Simulation summary

Crystal  Space group  Case  Method  Calculated electronic band gap [eV]
CoNb₈ (100) surface  I4/mmm, tetragonal  14.4 Å thin film  DFT-PBEsol  0.0